DFT results

| compound | space group | case | method | remark | result | experiment |
|---|---|---|---|---|---|---|
| MoWS<sub>4</sub> | Amm2, no. 38 | W 4f7/2 core-level photoemission | HSE06 | - | BE relative to the VBM 32.02 eV | - |
| Ca<sub>2</sub>Si<sub>9</sub>B<sub>36</sub>C | Cm, no. 8 | - | r2SCAN | - | per-axis rms displacement of Ca atoms from equilibrium at 298 K 0.075 Å; per-axis rms displacement of Si atoms from equilibrium at 298 K 0.061 Å; per-axis rms displacement of B atoms from equilibrium at 298 K 0.062 Å; per-axis rms displacement of C atoms from equilibrium at 298 K 0.057 Å | - |
| CdCl2-type CoCl<sub>2</sub> | - | - | r2SCAN+U+rVV10 | - | ΔE<sub>hull</sub> 0.0 meV atom⁻¹; ρ 3.44 g/cm^3 | density = 3.348 g/cm³ (given as specific gravity) |
| Hg<sub>3</sub>Te<sub>2</sub>S | Cmc2<sub>1</sub>, no. 36 | - | r2SCAN+SOC | The undoped crystal's own electrons and holes change the coefficient by 10 μV/K or more up to 10¹⁹ per cm³ at 300 K, up to 10²⁰ at 600 K and up to 10²⁰ at 900 K, and the second set's often at heavier doping and lower temperature too. Those values, of which some even have their sign reversed, hang on the gap, and on giving electrons and holes the same relaxation time. r2SCAN usually makes a gap too narrow | undoped electrical conductivity over relaxation time at room temperature 0.64 ×10¹⁸ per Ω m s; undoped electrical conductivity over relaxation time at 600 K 1.8 ×10¹⁸ per Ω m s; undoped electrical conductivity over relaxation time at 900 K 3.2 ×10¹⁸ per Ω m s | - |
| In<sub>3</sub>GeO<sub>6</sub> | Cmc2<sub>1</sub>, no. 36 | - | HSE06+SOC | - | S<sub>c</sub> (undoped, 300 K) -2 μV/K; S<sub>c</sub> (undoped, 600 K) -4 μV/K; S<sub>c</sub> (undoped, 900 K) -6 μV/K | - |
| BaCoO2 | P3121 | - | r2SCAN+U | - | avg. on-site spring constant k of Ba 100 N/m; avg. on-site spring constant k of Co 190 N/m; avg. on-site spring constant k of O 132 N/m | - |
| Bi<sub>2</sub>TeSe<sub>2</sub> | R3m, no. 160 | - | r2SCAN+rVV10 | - | first moment of the normalized bismuth partial phonon density of states 72 cm-1; first moment of the normalized tellurium partial phonon density of states 99 cm-1; first moment of the normalized selenium partial phonon density of states 114 cm-1 | - |
| Ba3WO6 | R-3 | - | r2SCAN | - | vibrational Helmholtz free energy at 50 K 51 meV atom⁻¹; vibrational Helmholtz free energy at 100 K 48 meV atom⁻¹; vibrational Helmholtz free energy at 200 K 33 meV atom⁻¹; vibrational Helmholtz free energy at 298 K 10 meV atom⁻¹; vibrational Helmholtz free energy at 600 K -101 meV atom⁻¹; vibrational Helmholtz free energy at 1000 K -305 meV atom⁻¹ | - |
| LaNiZnSn2 | P4/nmm | - | r2SCAN | - | T<sub>c</sub> (μ* = 0.10) 0.00 K; T<sub>c</sub> (μ* = 0.16) 0.00 K | - |
| double perovskite Ba2MnWO6 | Fm-3m | at 300 K | r2SCAN+U | - | lattice thermal conductivity 4.3 W/(m·K); monoisotopic lattice thermal conductivity 4.3 W/(m·K); lattice thermal conductivity at a grain size of 100 nm 3.4 W/(m·K); lattice thermal diffusivity 1.8 mm²/s; volumetric specific heat at constant volume 2.45 MJ/(m³ K); heat-capacity-weighted mean anharmonic linewidth relative to frequency (%) 2.2 | - |
| ZrYSr<sub>2</sub>O<sub>6</sub> | P2<sub>1</sub>/c, no. 14 | - | r2SCAN | - | first moment of the normalized strontium partial phonon density of states 119 cm-1; first moment of the normalized yttrium partial phonon density of states 168 cm-1; first moment of the normalized zirconium partial phonon density of states 145 cm-1; first moment of the normalized oxygen partial phonon density of states 334 cm-1 | - |
| TiAl<sub>4</sub>O<sub>8</sub> | C2/m, no. 12 | - | r2SCAN | - | per-axis rms displacement of Al atoms from equilibrium at 298 K 0.059 Å; per-axis rms displacement of Ti atoms from equilibrium at 298 K 0.066 Å; per-axis rms displacement of O atoms from equilibrium at 298 K 0.067 Å | - |